{"formula": "CaI2", "sg": "Pnnm", "experiment": "CaI2 (P-3m1): refractive index = 1.8 (at 410 nm)", "xc": "r2SCAN+D4", "lowest optical-branch frequency at the BZ center (negative for an imaginary mode) [cm-1]": 34.97, "mean electronic dielectric constant ε_∞": 3.602, "static refractive index n(0) averaged over directions": 1.898}